Compound	Space group	Method	Minimum C–Cl interatomic distance [Å]
C₁₁H₁₂ClFN₂O₂	P1̄	r²SCAN+rVV10	1.73